Computed values

Within revPBE, As substituting for S (site 4 of 4) in IrS2 (space group Pnma) (1 in 32) (remark: doubtful: it includes the strain energy of another functional's geometry) is found to have a substitution energy E_sub of 1.04 eV.

Within rev-vdW-DF2, an Ag-for-Pt substitution (site 3 of 4) in Pt4GeSi3 (space group Pm, No. 6) (substitution level 1/16) (remark: doubtful: it includes the strain energy of another functional's geometry) is found to have a substitution energy E_sub of 1.84 eV.